Computed values

CaPtF6 (R-3), Cd substituting for Ca, 1 in 4 by r²SCAN → unit cell dimension a 5.182 Å, lattice constant c 14.83 Å, mean dopant-site bond length (CN = 6) 2.240 Å, relative change in volume per atom -1.828 %
Al5Ni2RuTi2 (P4/mmm) by r²SCAN → unit cell dimension a 2.903 Å, lattice constant c 16.47 Å